- SnHfSi$_{2}$O$_{8}$ in I$\bar{4}$m2: SG4 m$_{h}$* (harmonic average over directions) 2.267 m0
- LiLaTe2 in R-3m: r2SCAN-L m$_{h}$* (harmonic average over directions) 0.753 m0
- K$_{3}$ClI$_{2}$ in P$\bar{3}$m1: r2SCAN meta-GGA m$_{h}$* (harmonic average over directions) 1.265 m0
- GaPdZrLi in F$\bar{4}$3m: SOGGA m$_{h}$* (harmonic average over directions) 0.717 m0, polycrystalline shear modulus in the Voigt-Reuss-Hill approximation 67.70 GPa, E$_{VRH}$ 172.9 GPa, c$_{11}$ 179.0 GPa, c$_{12}$ 104.2 GPa
- Mg3CdO4 in P3m1: GGA-PBEsol m$_{h}$* (harmonic average over directions) 1.122 m0, polycrystalline shear modulus in the Voigt-Reuss-Hill approximation 36.18 GPa, E$_{VRH}$ 98.22 GPa, c$_{11}$ 162.5 GPa, c$_{12}$ 92.76 GPa
- Cd$_{6}$TeSe$_{5}$ in P31m: TM m$_{h}$* (harmonic average over directions) 0.235 m0, excess enthalpy over a mechanical mixture of P63mc CdSe and P63mc CdTe 3.842 meV/atom
- Cs2KInBrCl3 in Pm: HLE16 (remark: doubtful) m$_{h}$* (harmonic average over directions) 2.545 m0
- HgMnMg$_{2}$Te$_{4}$ in P3m1: r2SCAN+rVV10 (remark: not the ground state) m$_{h}$* (harmonic average over directions) 0.314 m0, highest spin magnetic moment among all atomic sites 4.575 μ_B
- Sn$_{2}$HfS$_{2}$Se$_{4}$ in P3m1: TASK m$_{h}$* (harmonic average over directions) 0.342 m0
- Hf3TeSe8 in R-3m: rVV10 m$_{h}$* (harmonic average over directions) 0.532 m0, polycrystalline shear modulus in the Voigt-Reuss-Hill approximation 16.19 GPa, E$_{VRH}$ 41.72 GPa, c$_{11}$ 99.72 GPa, c$_{12}$ 23.61 GPa
- In$_{2}$OTe$_{2}$ in I4$_{1}$md: r2SCAN+D3(BJ) (remark: doubtful) m$_{h}$* (harmonic average over directions) 0.248 m0
- Ca$_{4}$GeS$_{5}$ in I4: r2SCAN meta-GGA m$_{h}$* (harmonic average over directions) 0.804 m0, polycrystalline shear modulus in the Voigt-Reuss-Hill approximation 37.03 GPa, E$_{VRH}$ 91.38 GPa, c$_{11}$ 124.1 GPa, c$_{12}$ 29.47 GPa